Simulation summary

formula, symmetry, theory, "energy of mixing ΔE_mix (reference states: GaAl4BAs6 and GaIn4BAs6, both in space group Cm) [meV/atom]"
GaAl2In2BAs6, "Cm, No. 8", r2SCANh+SOC, -4.921
GaAlIn3BAs6, "Cm, No. 8", r2SCANh+SOC, -13.97